Simulation summary

triclinic Cu6CoF12 in P-1; hybrid DFT (HSE06); computed bandgap Eg for a single spin orientation 4.24 eV
Rb2Ce2DyS6 in C2/m; hybrid DFT (HSE06) (remark: 4f levels left out); computed bandgap Eg for a single spin orientation 3.63 eV